| crystal | symmetry | case | theory | remark | result |
|---|---|---|---|---|---|
| monoclinic ZrO2 | - | niobium-fluorine pair (Nb_Zr–F_i), charge -1, spin 1/2, about C1 symmetry, nucleus: Zr with 7 O at 2.06 to 2.24 Å, 3.42 Å from the atom with the most spin | PBEsol on HSE06 geometries | not checked against measurements | C_Q(⁹¹Zr) -25.9 MHz |
| HfZrO4 | Pc, no. 7 | hafnium-site gold (AuHf), polar orthorhombic phase, Hf and Zr in alternate (001) planes, charge 0, spin 1/2, about C1 symmetry, nucleus: Zr with 7 O at 2.02 to 2.26 Å, 2.13 Å from the atom with the most spin | hybrid DFT (HSE06) | not checked against measurements | C_Q(⁹¹Zr) -31.2 MHz; EFG asymmetry (V_xx − V_yy)/V_zz 0.78 |